formula	space group	case	functional	E_form [eV atom⁻¹]
RuCaSiSe5	No. 1	-	DFT (r2SCAN)	-0.9
intermetallic MoPdAg2	No. 11	-	DFT (r2SCAN)	0.0
columbite copper(II) niobate	-	-	r²SCAN+U	-2.5
PbNaCs4NS3	No. 1	-	DFT (r2SCAN)	-1.0
platinum copper antimonide Pt4CuSb3	No. 123	-	r²SCAN+rVV10	-0.1
niobium carbide Nb6C	No. 11	spin-unpolarized	DFT (r2SCAN)	-0.2
silver technetium bromide Ag2TcBr6	No. 162	-	DFT (r2SCAN)	-0.5
Nb13B2N5	No. 143	-	DFT (r2SCAN)	-0.9